Task: estimate the DFT-r2SCAN result for Cl substituting for Co at the coincidence interface of Si-terminated CoSi2(111) with Si-terminated 3C-SiC(111) (A = 1.10 nm² per solute, coincidence lattice of 9:13 surface meshes, azimuthal rotation 13.9°, SiC strained by 1.5% and 1.5%) (remark: not checked against measurements; an idealized interface, with no sites tried inside the SiC; a lower, rearranged form isn't counted).
Answer: free-surface segregation energy (substitutional, bulk CoSi$_{2}$ reference, solute on the CoSi$_{2}$ fracture face, negative = binding) -4.05 eV

Task: estimate the DFT-r2SCAN result for Cl substituting for Co at the coincidence interface of Si-terminated CoSi2(111) with bcc Ta(110) (1 solute per 1.22 nm², 5:8 surface unit cell match, twist angle 24.7°, Ta strain 0.5% and -1.5%) (remark: not checked against measurements; an idealized interface, with no sites tried inside the Ta; the conductor would break within itself first).
Answer: free-surface segregation energy (substitutional, bulk CoSi$_{2}$ reference, solute on the CoSi$_{2}$ fracture face, negative = binding) -3.99 eV

Q: What does r2SCAN+rVV10 give for P substituting for Si at the coincidence interface of Si-terminated CoSi2(111) with two sheets of graphene (one solute atom per 1.10 nm², matched at 3:7 surface cells, rotated by 10.9°, graphene strained by 0.1% and 0.1%) (remark: not checked against measurements; an idealized interface, with no sites tried inside the graphene)?
A: The free-surface segregation energy (substitutional, bulk CoSi$_{2}$ reference, solute on the CoSi$_{2}$ fracture face, negative = binding) is -0.81 eV.

Q: What does DFT-r2SCAN give for As-for-Si substitution at the Si-terminated CoSi$_{2}$(111)/Ta-terminated TaN(0001) (WC-type) CSL interface (A = 0.86 nm² per solute, coincidence lattice of 7:12 surface meshes, azimuthal rotation 10.9°, TaN strained by -2.2% and -2.2%) (remark: not checked against measurements; an idealized interface, with no sites tried inside the TaN; the conductor would break within itself first)?
A: The surface segregation energy from a substitutional site in bulk CoSi$_{2}$ to the TaN fracture surface (negative if favorable) is -1.71 eV.

Task: estimate the DFT-r2SCAN result for S-for-Si substitution at the β-Si$_{3}$N$_{4}$(0001)/Si-terminated CoSi$_{2}$(111) CSL interface (A = 0.49 nm² per solute, coincidence lattice of 4:1 surface meshes, azimuthal rotation 0°, Si$_{3}$N$_{4}$ strained by -1.2% and -1.2%) (remark: not checked against measurements; an idealized interface, with no sites tried inside the Si3N4; the fracture surfaces are metastable).
Answer: free-surface segregation energy (substitutional, bulk CoSi$_{2}$ reference, solute on the CoSi$_{2}$ fracture face, negative = binding) -1.95 eV